First-principles data

α-cristobalite SiO$_{2}$(101) with a single-silanol density of 4.9 nm⁻², band of the antisymmetric C-H stretch of CH3 bonded to N (the lower in wavenumber of 2 such; 5 modes per cell) at the reacting site before the step O-Hf(C5H5)(NMe2)2* → O-HfH(C5H5)(NMe2)* + MeN=CH2 (earlier: HfCp(NMe2)3 binds at O-H and loses NMe2 as HNMe2), 1.6 nm² cell / DFT-PBEsol (remark: such values missed their lab check in r2SCAN+rVV10) / intensity-weighted mean harmonic frequency 2943 cm⁻¹
underdense amorphous InGaZnO$_{4}$ of density 4.75 g/cm³, O atom (bonded to 1 In, 1 Ga and 1 Zn at 1.89 to 2.09 Å), defect-free, quenched sample 6 / LAK on r²SCAN geometries (remark: such values missed their lab check; a learned potential made the glass) / ¹⁷O QCC (C_Q) 3.95 MHz